Within r2SCAN with HSE06's shift, amorphous Si79Ca21 oxynitride with 32% N (remark: a learned potential made the glass) is found to have a calculated optical band gap (Tauc) of 5.598 eV and an index of refraction at 633 nm of 1.723.
glassy Co–Ta–B (72 at.% Co, 5 at.% Ta and 23 at.% B) was studied in DFT (r2SCAN) (remark: a learned potential made the glass), where its isochoric specific heat capacity from harmonic phonons at 500 K equals 0.434 J/g·K and its isochoric specific heat capacity from harmonic phonons at 600 K equals 0.442 J/g·K.
Within r2SCAN with HSE06's shift, amorphous Hf64La36 oxynitride with 13% N (remark: a learned potential made the glass) is found to have a calculated optical band gap (Tauc) of 4.051 eV and an index of refraction at 633 nm of 2.158.
SiAlON glass (23.7 at.% Si, 17.1 at.% Al, 31.4 at.% O and 27.8 at.% N) was studied in r2SCAN+rVV10 (remark: a learned potential made the glass; this method failed its lab check; its conductivities tend to be low), where its 100 K thermal conductivity by the Allen-Feldman (AF) method equals 0.507 W/mK, its 150 K thermal conductivity by the Allen-Feldman (AF) method equals 0.804 W/mK, its 200 K thermal conductivity by the Allen-Feldman (AF) method equals 1.03 W/mK, its 250 K thermal conductivity by the Allen-Feldman (AF) method equals 1.20 W/mK, its 400 K thermal conductivity by the Allen-Feldman (AF) method equals 1.49 W/mK and its 500 K thermal conductivity by the Allen-Feldman (AF) method equals 1.58 W/mK.